Crystal  Symmetry  Case  Method  Calculated band gap [eV]
BeTl2SiTe4  -  (100) film, about 8 Å thick (on the ordered crystal's own axes), with S for the outermost Te  BEEF-vdW  0.88
ordered In0.25Al0.75P  Cm  -  GW (G₀W₀@PBEsol)  2.23